Calculated properties

Task: estimate the LDA result for B4PNSb2 (space group R3m).
Answer: formation energy 0.41 eV per atom